DFT results

The recoil ejection of CuF from the surface of F-modified Cu(111) (4.6 F nm⁻² added to the bare surface) (kick along the outward normal to the group CuF as a whole with ligands that it shared with its neighbours, which has 9 Cu-Cu and 2 F-Cu bonds to the surface and whose Cu lies 1.45 Å below the highest atom, 0.66 nm² cell at 0 K) was studied in r²SCAN molecular dynamics (remark: not checked against measurements; may be off, as the trajectory didn't conserve energy well), where its estimated outward kinetic energy of the ejected CuF after a recoil of 5.387 eV equals 0.29 eV.